Computed values

According to r²SCAN, (111) cleavage through a layer of interstitial H in Ir (space group Fm-3m) (1 H per primitive in-plane unit cell (planar density 15.63 × 10¹⁴ cm⁻²), electrically neutral cell, fracture plane between layers 2.22 Å apart, H inside the crystal before fracture) (remark: estimated from the stress that remains) has an expansion perpendicular to the sheet of 0.32 Å.